Compound; Symmetry; Case; Method; Remark; Result
hafnium monocarbide; Fm-3m; dissolved Pd, element-rich limits at μ_i = μ_i(pure element) or where a vacancy formation energy reaches zero, other compounds neglected; PBEsol on r²SCAN geometries; the same calculation in r2SCAN missed its lab check; "activation energy for C-vacancy-mediated diffusion at equilibrium under Hf-rich conditions, referenced to the most stable site 3.30 eV; equilibrium activation energy Q for diffusion via C vacancies in the C-rich limit, measured from its lowest-energy site 5.15 eV"
WC; P-6m2; dissolved Cd, rich limits set by the pure elements or spontaneous vacancies, ignoring other compounds; RPBE on r²SCAN geometries; "the same calculation in r2SCAN missed its lab check; this route is in doubt"; "activation energy for C-vacancy-mediated diffusion at equilibrium under W-rich conditions, referenced to the most stable site 8.95 eV; equilibrium activation energy Q for diffusion via C vacancies in the C-rich limit, measured from its lowest-energy site 10.17 eV"